Simulation summary

* Sc2W3O12 (space group P2/c): DFT (r2SCAN) heat of formation -2.77 eV per atom [experimental value: Sc2W3O12 (Pbcn): formation enthalpy = -4657 kJ/mol]
* PtSc3Si3 (space group C2/m, monoclinic): DFT (r2SCAN) heat of formation -1.03 eV per atom
* Tl4Ac3Li2 (space group C2/m, monoclinic): DFT (r2SCAN) heat of formation -0.43 eV per atom
* BaCu2 (space group I41/amd): DFT (r2SCAN) heat of formation 0.01 eV per atom
* Fe5VZr4 (space group P4/mmm, tetragonal): DFT (r2SCAN) heat of formation -0.01 eV per atom
* NpMg3Cs2F12 (space group R-3m, rhombohedral): DFT (r2SCAN) heat of formation -3.70 eV per atom
* Pt2RhSc (space group P4/mmm, tetragonal): DFT (r2SCAN) heat of formation -0.98 eV per atom
* Li4PtCrO6 (space group C2): DFT (r2SCAN) heat of formation -1.86 eV per atom
* Bi6O8F (space group R-3): DFT (r2SCAN) heat of formation -1.27 eV per atom
* Pt2RhCr (space group I4/mmm, tetragonal): DFT (r2SCAN) heat of formation -0.26 eV per atom
* C5H11F4N2P (space group P-1, triclinic): r2SCAN+rVV10 heat of formation -0.70 eV per atom
* Co2AuTe4 (space group Fd-3m): DFT (r2SCAN) heat of formation -0.15 eV per atom
* BiAu5S4 (space group P-1): DFT (r2SCAN) heat of formation -0.09 eV per atom
* Cu6Th (space group Pnma, orthorhombic): DFT (r2SCAN) heat of formation -0.14 eV per atom
* YLiRbCl5 (space group C2/c, monoclinic): r2SCAN+rVV10 heat of formation -2.46 eV per atom
* Zr3GeB (space group Cmcm, orthorhombic): DFT (r2SCAN) heat of formation -0.72 eV per atom
* BaPt3 (space group R-3m): DFT (r2SCAN) heat of formation -0.71 eV per atom
* RbGaBiH (space group P3m1): r2SCAN+rVV10 heat of formation -0.35 eV per atom
* CuTeSCl (space group P21/c, monoclinic): r2SCAN+rVV10 heat of formation -0.40 eV per atom
* InSc3O (space group Pmmm, orthorhombic): DFT (r2SCAN) heat of formation -1.54 eV per atom
* In3PS3 (space group Pmn21): r2SCAN+rVV10 heat of formation -0.59 eV per atom
* PtKAtO6 (space group P312, trigonal): DFT (r2SCAN) heat of formation -0.68 eV per atom
* SnIn3K3S8 (space group R-3m, rhombohedral): r2SCAN+rVV10 heat of formation -1.04 eV per atom
* Cu2AgO4 (space group P-1, triclinic): DFT (r2SCAN) heat of formation -0.44 eV per atom